Simulation summary

## indium gallium arsenide (In2GaAs3) (I-4m2, #119), (1 0 0)-oriented surface, film 8.4 angstroms in thickness
GGA-PBEsol results
theoretical E_g: 0.82 eV

## MoS5SeW2 (Cm, #8), two-dimensional structure, 1 layer thick
LDA results
remark: doubtful
EA: 4.36 eV